First-principles data

the reaction Mo(CO)3* → Mo(CO)2* + CO* on Mo(321)
functional: optB88-vdW//rev-vdW-DF2
remark: the same calculation in rev-vdW-DF2 missed its lab check
activation energy from the adsorbed reactant: 0.40 eV

decomposition of adsorbed RuO(acac) to adsorbed Ru(acac) and an adsorbed O atom on Ru(101̄5), acac: acetylacetonate
functional: RPBE//rev-vdW-DF2
activation energy from the adsorbed reactant: 0.59 eV

loss of one H atom from adsorbed CH₄ to the Co/Si-terminated CoSi₂(110) surface, leaving CH₃* and H*
functional: RPBE//rev-vdW-DF2
activation energy from the adsorbed reactant: 1.19 eV
transition-state energy referenced to the vapor-phase reactant: 1.25 eV

scission of surface-bound Al(CH₃)Cl₂ into surface-bound AlCl₂ and CH₃ on the Al/Rh termination of RhAl(110)
functional: r2SCAN+rVV10//rev-vdW-DF2
remark: the same calculation in rev-vdW-DF2 missed its lab check
activation energy from the adsorbed reactant: 0.29 eV
transition-state energy referenced to the vapor-phase reactant: -1.78 eV

H-transfer step from adsorbed CHCHCHO to the Cu(111) surface, CHCHCHO* → CHCHCO* + H*
functional: RPBE//rev-vdW-DF2
activation energy from the adsorbed reactant: 0.96 eV

formation of O* and Si* from SiO* on a γ-TiAl(110) slab terminated by its Al layer
functional: optB88-vdW//rev-vdW-DF2
remark: the same calculation in rev-vdW-DF2 missed its lab check; the saddle has no imaginary mode on a rigid slab
activation energy from the adsorbed reactant: 0.06 eV
transition-state energy referenced to the vapor-phase reactant: -2.95 eV

reaction Cu(acac)2* → Cu(acac)* + acac* on Al-terminated θ-CuAl2(001) precovered with 2.7 C2H5 per nm², 1.83 nm² cell, acac: acetylacetonate
functional: RPBE//rev-vdW-DF2
remark: the surface itself rearranges; a bond is so stretched that an adsorbate may be little more than its pieces; it may split as it lands; the saddle has no imaginary mode on a rigid slab
activation energy from the adsorbed reactant: 0.09 eV

formation of Al(N(CH₃)₂)(Me-amd)* and N(CH₃)₂* from the surface-bound amidinate complex Al(N(CH₃)₂)2(Me-amd) on the Al/Ni-terminated (110) facet of NiAl, Me-amd: N,N'-dimethylacetamidinate
functional: RPBE//rev-vdW-DF2
activation energy from the adsorbed reactant: 0.08 eV
transition-state energy referenced to the vapor-phase reactant: 0.11 eV

SiH₃N(C(CH₃)(NCH(CH₃)₂))(CH(CH₃)₂)* dissociation on Si-terminated NiSi₂(111) (forming SiH₂N(C(CH₃)(NCH(CH₃)₂))(CH(CH₃)₂)* + H*)
functional: rev-vdW-DF2
remark: this method missed its lab check
activation energy from the adsorbed reactant: 0.74 eV
transition-state energy referenced to the vapor-phase reactant: 0.09 eV

SiF* → F* + Si* on Co/Si-terminated CoSi(100)
functional: RPBE//rev-vdW-DF2
activation energy from the adsorbed reactant: 0.76 eV

loss of one H atom from adsorbed SiH₂F₂ to the Ni/Si-terminated NiSi(111) surface, leaving SiHF₂* and H*
functional: RPBE//rev-vdW-DF2
remark: the reactant is unbound in this method, so this means little
activation energy from the adsorbed reactant: 0.33 eV

elementary step Ir(cyclo[C(CH₂)CHCHCHCH])(COD)* → Ir(COD)* + cyclo[C(CH₂)CHCHCHCH]* over Ir(111), cod: 1,5-cyclooctadiene
functional: optB88-vdW//rev-vdW-DF2
remark: the same calculation in rev-vdW-DF2 missed its lab check
activation energy from the adsorbed reactant: 0.41 eV

the reaction CH2CNC* → CH2C* + CN* on Co(0001)
functional: rev-vdW-DF2
remark: this method missed its lab check
activation energy from the adsorbed reactant: 0.32 eV

reaction Rh(Me-amd)(CO)* → Rh(CO)* + Me-amd* on Rh(111), Me-amd: N,N'-dimethylacetamidinate
functional: r2SCAN+rVV10//rev-vdW-DF2
remark: the same calculation in rev-vdW-DF2 missed its lab check; the slab's lower magnetic state isn't used
activation energy from the adsorbed reactant: 0.62 eV

COH(a) → CO(a) + H(a) on the Si-terminated (112) face of the tetragonal polymorph of MoSi₂
functional: r2SCAN+rVV10//rev-vdW-DF2
remark: the same calculation in rev-vdW-DF2 missed its lab check
activation energy from the adsorbed reactant: 1.02 eV

the reaction W(OH)Cl4* → WOCl4* + H* on Si-terminated tetragonal WSi2(112)
functional: RPBE//rev-vdW-DF2
remark: the surface itself rearranges; only an estimate, as no saddle converged
activation energy from the adsorbed reactant: 0.73 eV

Pt(CH₃)₂(CO)₂* → Pt(CH₃)(CO)₂* + CH₃* on Si-terminated PtSi(011) (lattice parameters b < a < c)
functional: RPBE//rev-vdW-DF2
remark: it probably has a faster way to split
activation energy from the adsorbed reactant: 0.44 eV
transition-state energy referenced to the vapor-phase reactant: 0.24 eV

reaction C6H6* → cyclo[CCHCHCHCHCH]* + H* on Si-terminated TiSi(210) (axes b < c < a)
functional: rev-vdW-DF2
remark: this method missed its lab check
activation energy from the adsorbed reactant: 1.19 eV
transition-state energy referenced to the vapor-phase reactant: 0.54 eV

scission of surface-bound Al(CH₃)ClF into surface-bound AlClF and CH₃ on the Al/Ir termination of IrAl(110)
functional: optB88-vdW//rev-vdW-DF2
remark: the same calculation in rev-vdW-DF2 missed its lab check; an earlier saddle may be higher
activation energy from the adsorbed reactant: 0.40 eV
transition-state energy referenced to the vapor-phase reactant: -1.68 eV

reaction CH3CH2CH2CH* → CH3CH2CH2C* + H* on Si-terminated ZrSi2(021) (axes c < a < b)
functional: r2SCAN+rVV10//rev-vdW-DF2
remark: the same calculation in rev-vdW-DF2 missed its lab check
activation energy from the adsorbed reactant: 0.86 eV

breakup of surface-bound CH₂OH into surface-bound HCHO and H fragments on (021)-oriented, Si-terminated C49 TiSi₂ (crystal axes chosen so that a < c < b)
functional: r2SCAN+rVV10//rev-vdW-DF2
remark: the same calculation in rev-vdW-DF2 missed its lab check
activation energy from the adsorbed reactant: 0.79 eV

NH₂N(a) → NH₂(a) + N(a) step on an ε-TaN(101̄1) slab terminated by N
functional: optB88-vdW//rev-vdW-DF2
remark: the same calculation in rev-vdW-DF2 missed its lab check
activation energy from the adsorbed reactant: 0.36 eV

elementary step CH₃C(CH₂)NC(CH₃)NCCH₃* → CH₃CNC(CH₃)NC(CH₂)CH₂* + H* on the Ni-terminated (100) surface of δ-Ni₂Si (axes b < a < c)
functional: optB88-vdW//rev-vdW-DF2
remark: the same calculation in rev-vdW-DF2 missed its lab check
activation energy from the adsorbed reactant: 0.93 eV

elementary step Al(CH₃CH(CH₂)CH₃)F* → CH₃CH(CH₂)CH₃* + AlF* on RuAl(100) (Al termination)
functional: rev-vdW-DF2
remark: this method missed its lab check
activation energy from the adsorbed reactant: 0.77 eV

dissociation step Mo(NH₂)Br(ad) → MoBr(ad) + NH₂(ad) on β-Mo₂N(001) with mixed Mo/N termination
functional: rev-vdW-DF2
remark: this method missed its lab check; the program warned about an electronic state
activation energy from the adsorbed reactant: 1.16 eV

the reaction Al(CH2CHCH2)Cl2* → AlCl2* + CH2CHCH2* on Al/Co-terminated CoAl(110)
functional: r2SCAN+rVV10//rev-vdW-DF2
remark: the same calculation in rev-vdW-DF2 missed its lab check; the saddle has no imaginary mode on a rigid slab; the slab's lower magnetic state isn't used
activation energy from the adsorbed reactant: 0.01 eV
transition-state energy referenced to the vapor-phase reactant: -3.28 eV

reaction Al(CH3CH(CH3)O)(N(CH3)2)2* → Al(CH3CH(CH3)O)(N(CH3)2)* + N(CH3)2* on Al-terminated Al3Ti(110)
functional: rev-vdW-DF2
remark: this method missed its lab check
activation energy from the adsorbed reactant: 0.66 eV
transition-state energy referenced to the vapor-phase reactant: -2.36 eV

scission of surface-bound CH₃NH₂ into surface-bound CH₃ and NH₂ on the N/Ti termination of TiN(100)
functional: r2SCAN+rVV10//rev-vdW-DF2
remark: the same calculation in rev-vdW-DF2 missed its lab check
activation energy from the adsorbed reactant: 1.99 eV
transition-state energy referenced to the vapor-phase reactant: 0.87 eV

the reaction Ru(CH2C(CH)CH2)* → Ru* + CH2C(CH)CH2* on Ru/Si-terminated CsCl-type RuSi(110)
functional: rev-vdW-DF2
remark: this method missed its lab check
activation energy from the adsorbed reactant: 1.56 eV